First-principles data

Q: What does rev-vdW-DF2 give for the dissociation of adsorbed CH$_3$CH(CH$_3$)OH into adsorbed CH$_3$C(CH$_3$)OH and H on F-precovered Mo(110) (10.7 F atoms per nm²) (1.12 nm² cell) (remark: this method missed its lab check on clean surfaces' barriers; the layer has a lower arrangement that the search missed; the barrier may be too high, as the path starts above the reactants' lowest state; the barrier may be too low, as DFT didn't follow the whole path)?
A: The reaction barrier measured from the adsorbed reactant is 1.62 eV.

Q: What does LAK on r²SCAN geometries give for a Zn atom (neighbours O at 1.91, 1.96, 1.98 and 1.99 Å; nearest metal Zn at 2.71 Å; 2.54 Å from the defect) at interstitial H (charge +1; as a hydroxyl; nearest metals Zn at 2.5 Å, Zn at 2.5 Å, Zn at 2.6 Å, Ga at 3.1 Å and In at 3.6 Å) in amorphous In-Ga-Zn oxide (In:Ga:Zn = 1:3:6) (remark: such values missed their lab check; a learned potential made the glass; includes a lasting rearrangement of the glass)?
A: The ⁶⁷Zn quadrupolar coupling constant C_Q is 32.6 MHz and the electric-field-gradient (EFG) asymmetry η is 0.27.